Computed values

At the PET-OMat-S (machine-learned potential) level, MnCo4Al2In (Pmmm, #47) shows a ΔE_f of -0.23 eV per atom.

At the RPA@r²SCAN level, Ti4C3Bi (R-3m, #166) shows a ΔE_f of -0.73 eV per atom.

According to HSE, SbGaCl6 (R-3) has a ΔE_f of -0.90 eV per atom.

At the PET-OMat-S (machine-learned potential) level, VNi2Al (Fm-3m, #225) shows a ΔE_f of -0.39 eV per atom.

According to GGA-PBEsol, Cu2InAlS2TeSe (P1) has a ΔE_f of -0.50 eV per atom.

According to r²SCAN, Rb2FeF5 (P4/mmm, #123) has a ΔE_f of -2.89 eV per atom.

According to PET-OMat-S (machine-learned potential), YLi2Sn2 (P4/nmm, #129) has a ΔE_f of -0.49 eV per atom.

According to SG4, Ta3W2CN4 (P3m1, #156) has a ΔE_f of -0.82 eV per atom.

At the r²SCAN level, PbCo2F6 (P-31m, #162) shows a ΔE_f of -2.36 eV per atom.

According to PET-OMat-S (machine-learned potential), Mo4Pd4AgAu3 (C2) has a ΔE_f of 0.09 eV per atom.

At the r²SCAN level, MnRh5Au2 (I4/mmm, #139) (remark: not the ground state) shows a ΔE_f of -0.03 eV per atom.

At the TPSS level, ordered Cs0.5Rb0.5O (C2, #5) (C2 configuration, 62% heteroatomic pairs) (remark: doubtful: it includes the strain energy of another functional's geometry) shows a ΔE_f of -1.00 eV per atom.

According to BEEF-vdW, Ti5MoRu4 (P4/mmm, #123) (remark: doubtful: it includes the strain energy of another functional's geometry) has a ΔE_f of -0.61 eV per atom.

According to r²SCAN+rVV10, BaPbRuGe2 (I4mm) has a ΔE_f of -0.33 eV per atom.

According to r²SCAN, Te2Se (P-3m1, #164) (remark: doubtful: it includes the strain energy of another functional's geometry) has a ΔE_f of 0.09 eV per atom.

At the r²SCAN level, SrCaSnO4 (Cmcm, #63) shows a ΔE_f of -2.63 eV per atom.

At the DFT-LDA level, IrNO2F6 (Cmmm, #65) (remark: doubtful: it includes the strain energy of another functional's geometry) shows a ΔE_f of -1.35 eV per atom.

According to r²SCAN, Ba4SrCdN2Bi2 (Cmmm) has a ΔE_f of -0.90 eV per atom.

At the MACE-MPA-0 (machine-learned potential) level, NbGeSi2O8 (Pm, #6) shows a ΔE_f of -2.43 eV per atom.

At the optPBE-vdW level, CoCu3 (Cmmm, #65) (remark: doubtful: it includes the strain energy of another functional's geometry) shows a ΔE_f of 0.14 eV per atom.

According to GGA-PBEsol, Co2Pt5Ni5 (C2/m, #12) has a ΔE_f of -0.07 eV per atom.

At the GGA-PBEsol level, Ti2PtSiGe (Immm) shows a ΔE_f of -0.85 eV per atom.

At the MS2 level, thallium hexafluoroantimonate (R-3, #148) shows a ΔE_f of -2.18 eV per atom.

At the PET-MAD-S 1.6 (machine-learned potential) level, ordered Sn0.5Ge0.5Sc2Te4 (R3m, #160) shows a ΔE_f of -1.00 eV per atom.

At the r²SCAN level, Co4Pd (R-3m, #166) (spin-polarized, FM) (remark: doubtful: it includes the strain energy of another functional's geometry) shows a ΔE_f of 0.07 eV per atom.

According to r²SCAN+D3(BJ), ordered MoS1.5Te0.25Se0.25 (Pm, #6) has a ΔE_f of -0.90 eV per atom.

According to RPA@r²SCAN, BaSn2 (P6/mmm, #191) has a ΔE_f of -0.55 eV per atom.

According to vdW-DF-C09, Sn3Hg3Se2Te4 (Cm) (remark: doubtful: it includes the strain energy of another functional's geometry) has a ΔE_f of -0.27 eV per atom.

At the PET-OMAD-S (machine-learned potential) level, V3Ta4 (R-3) shows a ΔE_f of 0.03 eV per atom.

At the DFT-LDA level, IrTeBr (Pmmn, #59) (remark: doubtful: it includes the strain energy of another functional's geometry) shows a ΔE_f of -0.38 eV per atom.

At the r²SCAN level, MnAg4Sn (R3m, #160) shows a ΔE_f of 0.15 eV per atom.

According to TPSS, Cu2HgSnS3Se (Cm, #8) (remark: doubtful: it includes the strain energy of another functional's geometry) has a ΔE_f of -0.23 eV per atom.